Calculated properties

- 3C-SiC (space group F-43m) doped with 3.0×10²¹ cm⁻³ B occupying 6.25% of the C sites, periodic dopants in the neutral charge state, lattice vectors of the r2SCAN-relaxed undoped host: DFT (r2SCAN) (remark: not checked against measurements) average relative lattice constant change expected on relaxing the supercell 0.482 %, lattice strain Δa/a_0 normalised by the number of dopant atoms per unit volume 1.59 Å^3, calculated ΔE_g from dopant-induced strain only 0.009 eV
- Sc-substituted ZnO (P63mc, Zn-site dopant fraction 6.25%, dopant concentration 2.6×10²¹ cm⁻³), periodic dopants in the neutral charge state, lattice vectors of the r2SCAN-relaxed undoped host: DFT (r2SCAN) (remark: not checked against measurements) average relative lattice constant change expected on relaxing the supercell 0.698 %, relative change in lattice parameter c on relaxing the cell 0.422 %, eigenstrain perpendicular to the c axis 0.837 %, lattice strain Δa/a_0 normalised by the number of dopant atoms per unit volume 2.64 Å^3, calculated ΔE_g from dopant-induced strain only -0.026 eV
- S-site-doped 2H-WS2 (P63/mmc) with an atomic ratio N/(S + N) of 2.08% (7.7×10²⁰ cm⁻³), bulk layered material, neutral dopants in a periodic supercell, r2SCAN+rVV10 lattice constants of the pristine host: r2SCAN+rVV10 (remark: not checked against measurements) average relative lattice constant change expected on relaxing the supercell -0.228 %, relative change in lattice parameter c on relaxing the cell -0.502 %, eigenstrain perpendicular to the c axis -0.091 %, lattice strain Δa/a_0 normalised by the number of dopant atoms per unit volume -2.98 Å^3, calculated ΔE_g from dopant-induced strain only -0.025 eV
- InGaZnO4 (R3m) with Sn on 4% of the In sites (4.9×10²⁰ cm⁻³), crystal with Ga and Zn in separate layers, periodic array of neutral dopants, at the undoped r2SCAN lattice: DFT (r2SCAN) (remark: not checked against measurements) average relative lattice constant change expected on relaxing the supercell 0.056 %, relative change in lattice parameter c on relaxing the cell 0.123 %, eigenstrain perpendicular to the c axis 0.022 %, lattice strain Δa/a_0 normalised by the number of dopant atoms per unit volume 1.14 Å^3, calculated ΔE_g from dopant-induced strain only -0.008 eV